Within r²SCAN, Zn4IrRh3 (#123) is found to have a bare conduction-electron plasma energy E_p of 7.12 eV, a minimum unscreened ħω_p over polarizations of 6.60 eV, an energy of the lowest-lying plasmon of 19.39 eV, a plasmonic quality factor −ε_1/ε_2 at 633 nm of 0.18, a solar absorptance α_s (opaque) of 34 % and a visible light transmittance of a 10 nm film of 36 %.

BiSnBa2Sb (#59) was studied in r2SCAN+rVV10, where its bare conduction-electron plasma energy E_p equals 2.92 eV, its minimum unscreened ħω_p over polarizations equals 1.58 eV, its energy of the lowest-lying plasmon equals 10.36 eV, its solar absorptance α_s (opaque) equals 54 %, its visible light transmittance of a 10 nm film equals 34 % and its hyperbolic bandwidth equals 0.00 eV.

Nb4AlSnC2 (P-6m2) was studied in r²SCAN, where its bare conduction-electron plasma energy E_p equals 4.67 eV, its minimum unscreened ħω_p over polarizations equals 2.02 eV, its energy of the lowest-lying plasmon equals 18.24 eV, its solar absorptance α_s (opaque) equals 43 %, its visible light transmittance of a 10 nm film equals 26 % and its hyperbolic bandwidth equals 0.00 eV.

Within r²SCAN, Zn5Sm (#191) is found to have a bare conduction-electron plasma energy E_p of 4.85 eV, a minimum unscreened ħω_p over polarizations of 4.57 eV, an energy of the lowest-lying plasmon of 12.81 eV, a solar absorptance α_s (opaque) of 41 %, a visible light transmittance of a 10 nm film of 19 % and a hyperbolic bandwidth of 0.00 eV.

Ag2Mg3La (#191) was studied in r²SCAN, where its bare conduction-electron plasma energy E_p equals 4.64 eV, its minimum unscreened ħω_p over polarizations equals 3.95 eV, its energy of the lowest-lying plasmon equals 9.17 eV, its plasmonic quality factor −ε_1/ε_2 at 633 nm equals 1.0, its solar absorptance α_s (opaque) equals 32 % and its visible light transmittance of a 10 nm film equals 37 %.

Within r²SCAN, Pt2Sc3Si4 (#12) is found to have a bare conduction-electron plasma energy E_p of 3.09 eV, a minimum unscreened ħω_p over polarizations of 2.41 eV, an energy of the lowest-lying plasmon of 17.46 eV, a solar absorptance α_s (opaque) of 45 %, a visible light transmittance of a 10 nm film of 25 % and a hyperbolic bandwidth of 0.00 eV.

Within r²SCAN, Cu2Ag8In (C2/m) is found to have a bare conduction-electron plasma energy E_p of 7.76 eV, a minimum unscreened ħω_p over polarizations of 7.51 eV, a plasmonic quality factor −ε_1/ε_2 at 633 nm of 6.0, a solar absorptance α_s (opaque) of 14 %, a visible light transmittance of a 10 nm film of 54 % and a hyperbolic bandwidth of 0.00 eV.

La3GaBr3 (Pm-3m) was studied in r2SCAN+rVV10, where its bare conduction-electron plasma energy E_p equals 2.43 eV, its energy of the lowest-lying plasmon equals 11.01 eV, its plasmonic quality factor −ε_1/ε_2 at 633 nm equals 0.02, its solar absorptance α_s (opaque) equals 60 %, its visible light transmittance of a 10 nm film equals 53 % and its average interband ε₂ between 800 and 2500 nm equals 14.

Within r2SCAN+rVV10, GaPtCa2 (#160) is found to have a bare conduction-electron plasma energy E_p of 4.47 eV, a minimum unscreened ħω_p over polarizations of 4.22 eV, an energy of the lowest-lying plasmon of 8.35 eV, a plasmonic quality factor −ε_1/ε_2 at 633 nm of 0.99, a solar absorptance α_s (opaque) of 34 % and a visible light transmittance of a 10 nm film of 53 %.

SnCuIrSc (#216) was studied in r²SCAN, where its bare conduction-electron plasma energy E_p equals 4.84 eV, its energy of the lowest-lying plasmon equals 1.20 eV, its transparency window width above the plasmon energy equals 0.00 eV, its solar absorptance α_s (opaque) equals 48 %, its visible light transmittance of a 10 nm film equals 31 % and its average interband ε₂ between 800 and 2500 nm equals 12.

Pt4Rh2Sb (#12) was studied in r²SCAN, where its bare conduction-electron plasma energy E_p equals 3.43 eV, its minimum unscreened ħω_p over polarizations equals 2.52 eV, its energy of the lowest-lying plasmon equals 23.90 eV, its plasmonic quality factor −ε_1/ε_2 at 633 nm equals 0.47, its solar absorptance α_s (opaque) equals 29 % and its visible light transmittance of a 10 nm film equals 17 %.

Within r²SCAN, Sc4Ga2S (C2/m) is found to have a bare conduction-electron plasma energy E_p of 2.83 eV, a minimum unscreened ħω_p over polarizations of 2.05 eV, an energy of the lowest-lying plasmon of 15.09 eV, a solar absorptance α_s (opaque) of 48 %, a visible light transmittance of a 10 nm film of 32 % and a hyperbolic bandwidth of 0.00 eV.

Within r²SCAN, Ga3InAg4 (#44) is found to have a bare conduction-electron plasma energy E_p of 6.85 eV, a minimum unscreened ħω_p over polarizations of 5.69 eV, an energy of the lowest-lying plasmon of 10.43 eV, a plasmonic quality factor −ε_1/ε_2 at 633 nm of 1.0, a solar absorptance α_s (opaque) of 20 % and a visible light transmittance of a 10 nm film of 18 %.

Within r²SCAN, Au4Sb (#87) is found to have a bare conduction-electron plasma energy E_p of 5.64 eV, a plasmonic quality factor −ε_1/ε_2 at 633 nm of 0.70, a solar absorptance α_s (opaque) of 28 %, a visible light transmittance of a 10 nm film of 19 %, a hyperbolic bandwidth of 0.00 eV and an average interband ε₂ between 800 and 2500 nm of 58.

Within r²SCAN, Sc4AlN3 (P63/mmc) is found to have a bare conduction-electron plasma energy E_p of 3.70 eV, a minimum unscreened ħω_p over polarizations of 1.00 eV, an energy of the lowest-lying plasmon of 13.38 eV, a solar absorptance α_s (opaque) of 54 %, a visible light transmittance of a 10 nm film of 52 % and a hyperbolic bandwidth of 0.35 eV.

Within r²SCAN, In3Pt4YSr2 (#115) is found to have a bare conduction-electron plasma energy E_p of 3.72 eV, a minimum unscreened ħω_p over polarizations of 2.34 eV, an energy of the lowest-lying plasmon of 11.32 eV, a plasmonic quality factor −ε_1/ε_2 at 633 nm of 0.71, a solar absorptance α_s (opaque) of 40 % and a visible light transmittance of a 10 nm film of 42 %.